r²SCAN predicts that the (041) surface of Sc4O (space group Cmce) (remark: on (041), with the saddle 0.47 eV below the gas) has a barrier to splitting gaseous NH3 in r2SCAN of 0.00 eV.
r²SCAN gives the (001) surface of BaCe2O4 (space group Pnma) (remark: on (001), with the saddle 0.27 eV below the gas) a barrier to splitting gaseous NH3 in r2SCAN of 0.00 eV.